First-principles data

When Sr2ScZn3Sn4 [P-4m2] is calculated with r²SCAN, the 450 nm reflectance is 47 %, the 550 nm reflectance is 49 %, the 633 nm reflectance is 52 % and the 650 nm reflectance is 53 %.
We ran r²SCAN on In2Ag3Ba [P6/mmm] and found that its 450 nm reflectance is 61 %, its 550 nm reflectance is 69 %, its 633 nm reflectance is 69 % and its 650 nm reflectance is 68 %.
When YCuGa [P63/mmc] is calculated with r²SCAN, the 450 nm reflectance is 26 %, the 550 nm reflectance is 53 %, the 633 nm reflectance is 63 % and the 650 nm reflectance is 64 %.
We ran r²SCAN on PtRhBaGe2 [I-4m2] and found that its 450 nm reflectance is 36 %, its 550 nm reflectance is 48 %, its 633 nm reflectance is 52 % and its 650 nm reflectance is 53 %.
We ran r²SCAN on Cu6Sc2La [P6/mmm] and found that its 450 nm reflectance is 46 %, its 550 nm reflectance is 50 %, its 633 nm reflectance is 71 % and its 650 nm reflectance is 72 %.
We ran r²SCAN on AuCuZr2 [P4mm] and found that its 450 nm reflectance is 60 %, its 550 nm reflectance is 56 %, its 633 nm reflectance is 53 % and its 650 nm reflectance is 52 %.
When CuAsTe [Pnma] is calculated with r²SCAN, the 450 nm reflectance is 40 %, the 550 nm reflectance is 39 %, the 633 nm reflectance is 40 % and the 650 nm reflectance is 39 %.
We ran r²SCAN on NbScGe [P4/nmm] and found that its 450 nm reflectance is 53 %, its 550 nm reflectance is 50 %, its 633 nm reflectance is 52 % and its 650 nm reflectance is 53 %.